Formula & Space group & Method & Average volume per atom [Å³ per atom] \\
\hline
Mg₂Cu₆Sb₅ & I4/mmm, No. 139 & DFT (r2SCAN) & 21.4 \\
Heusler Co₂MnSb & - & DFT (r2SCAN) & 13.3 \\
Nb3Cr8Al & R3m & DFT (r2SCAN) & 13.4 \\
Tl₂BiPuS₄ & P2/m, No. 10 & r2SCAN+rVV10 & 26.9 \\
WPt9Cu2 & P4/mmm & DFT (r2SCAN) & 14.7 \\
Mg₂ZnAl & Amm2, No. 38 & DFT (r2SCAN) & 18.6 \\
BiGaTe3 & P21/m & r2SCAN+rVV10 & 36.5 \\
Y₅In₂Bi & I4/mcm, No. 140 & DFT (r2SCAN) & 29.2 \\